- Al8PAs3Sb4 [R3m], Sn substituting for Sb (site 1 of 4), 25% Sn: B3PW91 calculated HOMO-LUMO gap 0.000 eV
- rhombohedral YScCS [R3m], Si at the C position (Si_C), 1 in every 13 substituted: MACE-MPA-0 (machine-learned potential) substitutional energy 0.80 eV
- rhombohedral Cd6HgS3Te4 [R3m], neutral vacant S site (Va_S) (site 3 of 3), 42-atom supercell, referenced to the pure elements: SG4 (remark: doubtful: it includes the strain energy of another functional's geometry) defect formation enthalpy ΔH_f 2.52 eV
- orthorhombic La2Pt2SiGe3 [Amm2]: PET-OMat-S (machine-learned potential) transverse acoustic velocity v_T in polycrystalline form 2.142 km/s, Debye temperature derived from elastic moduli 258.2 K
- tetragonal lithium indium aluminum selenide Li2InAlSe4 [I-42m], Pb at the In position (Pb_In), 1 in every 4 substituted: GGA-PBEsol (remark: doubtful) total spin magnetic moment of the cell 0.101 μ_B, maximum local spin moment 0.014 μ_B
- monoclinic La3PtCu intermetallic [C2/m], (010) surface plane, 8.1 Å slab: SG4 near-Fermi-level density of states (DOS, window half-width ≈ 0.2 eV) 1.067 states/eV per atom
- monoclinic In4Ga2Te3Se3 [Cm]: r²SCAN+D3(BJ) hole effective mass (harmonic mean over directions) 0.235 m0
- Ga4B2N4AsP [Cm]: SevenNet-0 (machine-learned potential) B_0 105 GPa
- monoclinic Zn5Se4Te [Cm], Ga at the Zn position (Ga_Zn) (next to 3 Se and 1 Te), 1 in every 15 substituted: HSE calculated maximum gap around the Fermi energy 1.482 eV, calculated HOMO-LUMO gap 0.000 eV
- triclinic Hf4NO [P-1], neutral vacant N site (Va_N), 36-atom supercell, referenced to the pure elements: MACE-MPA-0 (machine-learned potential) defect formation enthalpy ΔH_f 3.62 eV
- BiIn3Te6, neutral Te-on-In antisite (6-fold site) in a sheet, 40-atom cell: r²SCAN thickness between the outermost atoms 10.99 Å, mean radial displacement of the defect's first coordination shell (positive outward) 0.045 Å, largest displacement of a host atom 0.339 Å
- tetragonal Hf4FeGa intermetallic [P4/mcc], (101) surface plane, 8.3 Å slab: r²SCAN work function φ 3.87 eV
- orthorhombic CrIr5 intermetallic [Amm2], (110) surface plane, 3.4 Å slab: r²SCAN total magnetic moment per atom 0.34 μ_B/atom
- monoclinic CdZnGeO4 [Cm], neutral vacant Ge site (Va_Ge) (6-fold site), 28-atom supercell, referenced to the pure elements: r²SCAN defect formation enthalpy ΔH_f 10.41 eV
- orthorhombic magnesium orthogermanate (Mg2GeO4) [Fddd]: DD-r²SCANH calculated maximum gap around the Fermi energy 6.831 eV, calculated HOMO-LUMO gap 6.831 eV; vs lab value: Mg2GeO4 (spinel, Fd-3m): optical gap = 5.1 eV (film, spectroscopic ellipsometry)
- monoclinic Ca2Pd2Ag intermetallic [C2/m], Cd at the Ag position (Cd_Ag), 1 in every 6 substituted: r²SCAN+D3(BJ) near-Fermi-level density of states (DOS, window half-width ≈ 0.4 eV) 0.339 states/eV per atom